orthorhombic La-Au-Al compound LaAuAl in Imm2 by DFT (r2SCAN) -> calculated density 8.48 g cm⁻³, E_coh per atom 4.47 eV per atom, electronic density of states at the Fermi level N(E_F) 0.516 per eV per atom
tetragonal La-Cu-Ga compound LaCuGa3 in I4mm by DFT (PBE) -> calculated density 6.99 g cm⁻³, energy relative to competing phases -43 meV atom⁻¹, E_coh per atom 3.68 eV per atom, electronic density of states at the Fermi level N(E_F) 0.37 per eV per atom
CsInH4 in P4/mmm by DFT (r2SCAN) -> calculated density 4.29 g cm⁻³, E_coh per atom 2.13 eV per atom
orthorhombic GdHO in Pnma by DFT (PBE) -> calculated density 7.53 g cm⁻³, energy relative to competing phases 41 meV atom⁻¹, E_coh per atom 5.20 eV per atom
tetragonal Cs7Fe4As4I5 in P4/mmm by DFT (r2SCAN) -> calculated density 4.93 g cm⁻³, energy relative to competing phases 62 meV atom⁻¹, E_coh per atom 3.09 eV per atom, electronic density of states at the Fermi level N(E_F) 0.20 per eV per atom
tetragonal K2CrCl6 (potassium chromium chloride) in I4/mmm by r2SCAN+U -> calculated density 2.49 g cm⁻³, energy relative to competing phases 52 meV atom⁻¹, electronic density of states at the Fermi level N(E_F) 0.21 per eV per atom
hexagonal SrLa2O3(O2) in P63/mmc by DFT (r2SCAN) -> calculated density 5.67 g cm⁻³, energy relative to competing phases 111 meV atom⁻¹, E_coh per atom 5.97 eV per atom
Rb2PdCl4 in P4/mmm by r2SCAN+rVV10 -> calculated density 3.18 g cm⁻³, energy relative to competing phases -10 meV atom⁻¹, E_coh per atom 3.29 eV per atom
monoclinic Fe2OF4 in P2/m by PBE+U -> calculated density 3.47 g cm⁻³
rhombohedral TlCrS2 (thallium chromium sulfide) in R-3m by r2SCAN+rVV10 -> calculated density 6.53 g cm⁻³, energy relative to competing phases 9 meV atom⁻¹, E_coh per atom 3.91 eV per atom, electronic density of states at the Fermi level N(E_F) 0.03 per eV per atom
NiO(OH) in Pmn21 by r2SCAN+U -> calculated density 5.14 g cm⁻³, energy relative to competing phases 21 meV atom⁻¹, electronic density of states at the Fermi level N(E_F) 0.18 per eV per atom [lab value: NiO(OH) (β): density 4.6 g/cm³]
orthorhombic FeO(OH) in Pna21 by DFT (r2SCAN) -> calculated density 4.51 g cm⁻³, energy relative to competing phases 21 meV atom⁻¹, E_coh per atom 4.60 eV per atom [lab value: FeO(OH) (goethite (α), Pnma): density 4.3 g/cm³ (natural mineral)]
α-Li3Sb by DFT (r2SCAN) -> calculated density 3.00 g cm⁻³, energy relative to competing phases -94 meV atom⁻¹, E_coh per atom 2.56 eV per atom [lab value: density 2.96 g/cm³ (α, Na3As type, high-temperature modification)]
rhombohedral K2LiNi3O8 (potassium lithium nickel oxide) in R-3m by DFT (r2SCAN) -> calculated density 3.81 g cm⁻³, E_coh per atom 4.08 eV per atom, electronic density of states at the Fermi level N(E_F) 0.35 per eV per atom
orthorhombic Li5CrCl8 (lithium chromium chloride) in Cmmm by DFT (r2SCAN) -> calculated density 2.32 g cm⁻³, energy relative to competing phases -3 meV atom⁻¹, E_coh per atom 3.47 eV per atom
trigonal MgIn2S4 (magnesium indium sulfide) in P3m1 by DFT (r2SCAN) -> calculated density 3.74 g cm⁻³ [lab value: MgIn2S4 (spinel, Fd-3m): density 4.132 g/cm³ (X-ray density)]
orthorhombic Sr3Zr2O7 (strontium zirconium oxide) in Cmc21 by DFT (r2SCAN) -> calculated density 5.21 g cm⁻³, E_coh per atom 6.54 eV per atom
orthorhombic Na2CaZn3As4 (sodium calcium zinc arsenide) in Imm2 by r2SCAN+rVV10 -> calculated density 4.79 g cm⁻³, energy relative to competing phases 30 meV atom⁻¹, E_coh per atom 2.81 eV per atom
tetragonal ordered Na2.5Li0.5Sb in P-4m2 by DFT (r2SCAN) -> calculated density 3.09 g cm⁻³, energy relative to competing phases 34 meV atom⁻¹, E_coh per atom 2.08 eV per atom
orthorhombic K2PtS (potassium platinum sulfide) in Cmcm by DFT (r2SCAN) -> calculated density 5.15 g cm⁻³, energy relative to competing phases 84 meV atom⁻¹, E_coh per atom 3.45 eV per atom
tetragonal V2Sb (vanadium antimonide) in I4/mmm by DFT (r2SCAN) -> calculated density 6.79 g cm⁻³, energy relative to competing phases 0 meV atom⁻¹, E_coh per atom 4.24 eV per atom, electronic density of states at the Fermi level N(E_F) 0.38 per eV per atom
trigonal Mn-Ru-Pd compound Mn2RuPd9 in P-3m1 by DFT (r2SCAN) -> calculated density 10.86 g cm⁻³, energy relative to competing phases 54 meV atom⁻¹, E_coh per atom 4.34 eV per atom, electronic density of states at the Fermi level N(E_F) 0.67 per eV per atom
orthorhombic K-Hg-Zn compound KHgZn in Pnma by DFT (r2SCAN) -> calculated density 6.18 g cm⁻³, energy relative to competing phases 116 meV atom⁻¹, E_coh per atom 1.02 eV per atom, electronic density of states at the Fermi level N(E_F) 0.53 per eV per atom
orthorhombic VPO4 in Cmcm by r2SCAN+U -> calculated density 3.76 g cm⁻³
CsPd2F5 in Imma by DFT (r2SCAN) -> calculated density 5.32 g cm⁻³, energy relative to competing phases -9 meV atom⁻¹, E_coh per atom 3.54 eV per atom
tetragonal BaMg4Ge3 (barium magnesium germanide) in P4/mmm by DFT (r2SCAN) -> calculated density 4.01 g cm⁻³, energy relative to competing phases -7 meV atom⁻¹, E_coh per atom 3.05 eV per atom, electronic density of states at the Fermi level N(E_F) 0.07 per eV per atom
tetragonal Hf2Co3BeSi4 (hafnium cobalt beryllium silicide) in P-4m2 by DFT (r2SCAN) -> calculated density 8.37 g cm⁻³, energy relative to competing phases 45 meV atom⁻¹, E_coh per atom 5.55 eV per atom, electronic density of states at the Fermi level N(E_F) 0.34 per eV per atom
orthorhombic Sc-Pt-Ga compound ScPtGa4 in Cmcm by DFT (r2SCAN) -> calculated density 8.35 g cm⁻³, energy relative to competing phases 39 meV atom⁻¹, E_coh per atom 4.12 eV per atom, electronic density of states at the Fermi level N(E_F) 0.26 per eV per atom
trigonal TiVS2 (titanium vanadium sulfide) in P-3m1 by DFT (PBE) -> calculated density 4.75 g cm⁻³, energy relative to competing phases 77 meV atom⁻¹, E_coh per atom 5.36 eV per atom, electronic density of states at the Fermi level N(E_F) 0.65 per eV per atom
monoclinic Y2O3 in C2/m by DFT (r2SCAN) -> calculated density 5.45 g cm⁻³, E_coh per atom 7.19 eV per atom [lab value: density 5.41 g/cm³ (monoclinic, theoretical (X-ray) density); Y2O3 (cubic, Ia-3): cohesive energy 7.2726 eV per atom (0 K)]
cubic Ti-Co-Be compound Ti2CoBe in Fm-3m by DFT (PBE) -> calculated density 5.18 g cm⁻³, energy relative to competing phases 71 meV atom⁻¹, E_coh per atom 5.04 eV per atom, electronic density of states at the Fermi level N(E_F) 1.28 per eV per atom
monoclinic Co2Mn3O8 (cobalt manganese oxide) in C2/m by r2SCAN+U -> calculated density 5.00 g cm⁻³ [lab value: Co2Mn3O8 (orthorhombic, Pmn21): density 5.13 g/cm³]